formula & space group & experiment & functional & calculated band-gap energy [eV] \\
\hline
arsenopyrite-type RuSbTe & - & band gap = 0.5 eV & hybrid DFT (HSE06) & 1.07 \\
ilmenite-type MnTiO₃ & - & - & hybrid DFT (HSE06) & 3.70 \\
LiNi₃AlO₅ & C2/m, No. 12 & - & r2SCAN+U & 3.36 \\
BeGeP2 & I-42d & - & hybrid DFT (HSE06) & 1.61 \\